Simulation summary

crystal; space group; system; functional; remark; result
amorphous In-Ga-Zn oxide (In:Ga:Zn = 3:2:1); -; "In atom (bonded to 5 O; to 6 O without the defect; 2.88 Å from the defect) at an O vacancy holding one H (charge -1; as H on metal; the missing O was bonded to 2 In and 2 Ga; nearest metals Ga at 1.7 Å, Ga at 1.9 Å, In at 2.9 Å, In at 3.4 Å and In at 3.4 Å)"; r2SCAN; "not checked against measurements; a learned potential made the glass; it may ionize in a larger cell; metals trap two of the electrons, and in HSE06 such forms are almost never as stable as charge +1; includes a lasting rearrangement of the glass; without the cell's charged background, about 0.2 eV higher per unit of positive charge; with the core hole its sign may differ"; "ΔE_B(In 1s, initial state) with respect to the pristine-film In average 0.61 eV; initial-state indium 1s core-electron binding energy minus that of the same atom without the defect 0.54 eV"
amorphous In-Ga-Zn-O (In:Ga:Zn = 3:1:1); -; "Zn atom (bonded to 4 O; to 5 O without the defect; 3.49 Å from the defect) at interstitial H (charge +1; as a hydroxyl; nearest metals In at 2.4 Å, Zn at 2.5 Å, Zn at 2.6 Å, In at 2.6 Å and In at 2.6 Å)"; r2SCAN; "not checked against measurements; a learned potential made the glass; without the cell's charged background, about 0.2 eV higher per unit of positive charge; with the core hole its sign may differ"; "ΔE_B(Zn 1s, initial state) with respect to the pristine-film Zn average -0.11 eV; initial-state zinc 1s core-electron binding energy minus that of the same atom without the defect 0.38 eV"
α-cristobalite SiO2(101) with 4.9 single silanols per nm²; -; band of the Hf-Cl stretch of Cl bonded to Hf (one mode per cell) at the reacting site after the step O-HfCl3* + H2O → O-HfCl2(OH)* + HCl (earlier: HfCl4 binds at O-H and loses Cl as HCl), 1.6 nm² cell; PBEsol; "not checked against measurements; the product may have lower forms; less sure, as it couples to atoms that were held; rough, from few k-points"; IR intensity per cell summed over both in-plane directions 17 km/mol
charge-compensated Eu-doped tetragonal ZrO2 (P42/nmc) with Eu on 12.5% of cation sites and vacancies on 3.12% of O sites; -; stress-free, one quasi-random Zr28Eu4O62 cell; r2SCAN; "not checked against measurements; the tetragonal cell is distorted, and is tetragonal only on average; the cell is held, and may deform if free"; ε_∞ (mean) 4.95
InMe3 adsorbed on AlN(0001), with three F for every four top Al atoms; -; coverage 1.00 per nm², reacted: split into InC2H6 (on Al and F) and CH3 (on Al), 1 In-C bond opened; ωB97M-V//r2SCAN+rVV10; "not checked against measurements; the slab has an unscreened polarization field; other products may be lower"; reactive adsorption energy E_ads vs. gas-phase adsorbate (more negative = stronger binding) -3.20 eV
ZrN; Fm-3m; free-standing 1.07 nm diameter [110] nanowire, 24 atoms per repeat, as Zr12N12; r2SCAN; magnetic here, unlike the bulk, perhaps spuriously; "highest atom-resolved magnetic moment 0.49 μ_B; min. on-site moment μ_min (negative if antiparallel to μ_max) -0.46 μ_B; sum of local magnetic moments per 24-atom cell 0.15 μ_B"
bixbyite In2O3; Ia-3; interstitial H next to interstitial O, net spin 1 μB at charge +2 and 0 μB at charge +1, in a metastable form at charge +1; HISS; "the pair isn't bound at some charges; such barriers missed their lab check, and real ones can be far lower"; "classical barrier for electron capture at charge state +2 (configuration-coordinate diagram) 0.09 eV; Marcus activation energy for electron capture by the defect in charge state +2 0.13 eV"
interstitial O near the a-ZrO2/a-Al2O3 interface; -; 1.5 Å into the amorphous Al2O3 from interface 1, bonded to 1 Al + 3 Zr at charge +2, bonded to 3 Al + 1 Zr at charge -2, Fermi level at the VBM of amorphous ZrO2, against O2 molecules; HISS; "one site in one model; includes a wider rearrangement of the stack; not converged with the cell's size; not checked against measurements"; defect formation energy in charge state -2 4.63 eV
fluorinated monoclinic HfO2(001), with 7.6 bridging F per nm²; -; "surface Hf atom (bonded to 5 O and 2 F, and to F of the adsorbate; 1.5 Å below the adsorbate-free surface's top heavy atom) beside intact adsorbed MoF6, coverage 0.95 per nm²"; r2SCAN ΔSCF on r2SCAN+rVV10 geometries; "its lab check passed, but had no case like this; one of several forms of this termination; the surface is metastable, as it has a lower form; partly dissociated, with a bond stretched by over 18%; at best metastable, as a reacted form is lower; less sure for a transition metal in a compound"; "Hf 4f7/2 relative binding energy (substrate line set to zero) 0.69 eV; Hf 4f7/2 BE shift from the substrate line (initial-state part only) 0.50 eV; core-hole screening contribution to the Hf 4f7/2 BE shift relative to the substrate signal 0.19 eV"
F-43m phase of AlAs with Sn-for-Al substitution at 6.25% of the Al positions (doping level 1.4×10²¹ cm⁻³); -; periodic array of neutral dopants, at the undoped r2SCAN lattice, no spin-orbit coupling; TASK on r2SCAN geometries; "not checked against measurements; its carriers are neither clearly free nor bound"; "percentage contribution of tin to the conduction band minimum (CBM) 8.6 %; conduction band edge spin splitting (minority minus majority) 0.068 eV"
H2O2 adsorbed on GaN(0001) with OH on 3/4 of the top Ga atoms and H2O on the remaining 1/4; -; coverage 0.95 per nm², reacted: split into O2H (on Ga) and H (on O), 1 O-H bond opened; rev-vdW-DF2//r2SCAN+rVV10; "not checked against measurements; the slab has an unscreened polarization field; the surface is metastable, as it has a lower form; other products may be lower"; reactive adsorption energy E_ads vs. gas-phase adsorbate (more negative = stronger binding) -0.90 eV
gaseous C2F5COF; -; name: pentafluoropropionyl fluoride; G0W0@ωB97X-D3(BJ)//ωB97X-D3(BJ); -; "binding energy of occupied level 7, counted from the highest, with levels of like energy grouped 17.4 eV; binding energy of occupied level 8, counted from the highest, with levels of like energy grouped 18.0 eV; binding energy of occupied level 9, counted from the highest, with levels of like energy grouped 18.4 eV; binding energy of occupied level 10, counted from the highest, with levels of like energy grouped 18.7 eV"
α-alumina; R-3c; point defect Se_O, charge +4, Se relaxed off the site, like an interstitial beside a vacancy, no free-carrier scattering, 1e20 defects/cm³, averaged over directions; PBEsol (partly with r2SCAN force constants) + T-matrix and Boltzmann transport; "the same calculation in r2SCAN missed its lab check on dopants that give free carriers; the defect's scattering is probably a little low"; κ_L (300 K, defect IFC perturbation only) 23.8 W/m-K
gaseous Mg(EtCp)(NH2); -; name: amido(ethylcyclopentadienyl)magnesium; binary-encounter-Bethe (BEB) theory on G0W0 levels//ωB97X-D3(BJ); not checked against measurements; "Maxwellian EII rate coefficient at kT_e = 2 eV 1e-15 m³/s; Maxwellian EII rate coefficient at kT_e = 3 eV 6.8e-15 m³/s; Maxwellian EII rate coefficient at kT_e = 5 eV 3.8e-14 m³/s; Maxwellian EII rate coefficient at kT_e = 10 eV 1.8e-13 m³/s"
N on O's site near the interface of amorphous HfO2 on amorphous InGaZn4O7; -; 1.7 Å into the amorphous HfO2 from interface 2, at a site bonded to 3 Hf; HSE06; "one site in one model; shallow levels aren't counted; includes a wider rearrangement of the stack; a more oxidized form may be more stable"; "equilibrium trap charge state with E_F at E_v of a-InGaZn4O7 5 e; q(E_F = E_CBM), a-InGaZn4O7 -1 e"
Mo at the Σ27 (115) symmetric tilt grain boundary (tilt axis [1-10]) in fcc Cu; -; substituting for Cu 2.6 Å from the boundary plane, one solute atom per 1.00 nm²; r2SCAN; this method missed its lab check; segregation energy from substitutional solution in bulk copper (negative when the solute is bound) -0.04 eV
PtSi (platinum silicide); Pnma; MnP-type structure, axes b < a < c, in shear on (010) along [100], other stresses relaxed; PBEsol; in r2SCAN the structure is unstable, or nearly so, even before it's strained; "τ_true at shear strain γ = 21% 6.51 GPa; τ_true at shear strain γ = 24.5% 6.98 GPa; τ_true at shear strain γ = 28% 7.32 GPa; τ_true at shear strain γ = 29.8% 7.38 GPa; τ_true at shear strain γ = 31.5% 7.32 GPa; τ_true at shear strain γ = 32.4% 7.18 GPa"
transition state 3 of HF2⁻/NH4⁺ attack on the Ta-O bond of the Ta2O5 model cluster TaO(OH)2-OTaO(OH)2 in water; -; "3 further explicit waters, etchant at 1 mol/L, its parts already together, a path on which the metal first binds the new group; at this point: 2 H transfers"; ωB97M-V/SMD//B3LYP-D4; -; "Wiberg index of the scissile Ta–O bond to the leaving group 0.69; IAO partial charge of the central Ta 2.05 e; leaving O atom charge (IAO) -0.84 e"
β-Si3N4(10-10) functionalized with NH2 at 4.5/nm² and NH at 4.5/nm²; -; "band of the wag of NH2 bonded to Si (the higher in wavenumber of 2 such; one mode per cell) at the reacting site after the step N-H* + HfCl4 → N-HfCl3* + HCl, 1.3 nm² cell"; PBEsol; "not checked against measurements; the product may have lower forms; rough, from few k-points"; IR intensity per cell summed over both in-plane directions 290 km/mol
Tb-doped monoclinic HfO2 (P21/c) with Tb on 18.8% of cation sites and charge-compensating vacancies on 4.69% of O sites; -; stress-free, one quasi-random Hf26Tb6O61 cell; r2SCAN+rVV10; -; "monoclinic angle β 98.5 °; V per cation 35.45 Å³"
the reaction SiH3N(CH3)2* → N(CH3)2* + SiH3* on Si-terminated NbSi2(10-12) precovered with 3.9 CH3O per nm²; -; 1.53 nm² cell; rev-vdW-DF2; "this method missed its lab check on clean surfaces' barriers; an adsorbed state may be short-lived; only an estimate, as no saddle converged; further bonds break past the saddle"; forward activation barrier from the adsorbed reactant 0.14 eV
the reaction SiH2F* → SiHF* + H* on Si-terminated HfSi(210) (axes b < c < a); -; -; harmonic transition-state theory on rev-vdW-DF2; this method missed its lab check on barriers; "log10 k_fwd (s⁻¹) at 200 °C 11.1; log10 k_fwd (s⁻¹) at 300 °C 11.5; log10 k_fwd (s⁻¹) at 400 °C 11.8; log10 of the reverse rate coefficient in s⁻¹ per surface site at 300 °C, for unit coverages of the reacting species 12.0"
amorphous In-Ga-Zn-O (In:Ga:Zn = 2:3:1); -; O atom (bonded to 1 In and 2 Ga at 1.85 to 2.20 Å), defect-free, quenched sample 4; r2SCAN with semicore states; "such values missed their lab check; a learned potential made the glass"; C_Q(¹⁷O) -4.83 MHz
amorphous Ga-Zn-O with Ga:Zn = 1:2; -; O atom (bonded to 2 Ga and 1 Zn at 1.80 to 2.07 Å), defect-free, quenched sample 3; r2SCAN with semicore states; "such values missed their lab check; a learned potential made the glass"; C_Q(¹⁷O) 4.79 MHz